DFT results

| formula | symmetry | method | calculated VBM–CBM gap [eV] |
|---|---|---|---|
| Y3GaO | Pm-3m, No. 221 | TM | 0.00 |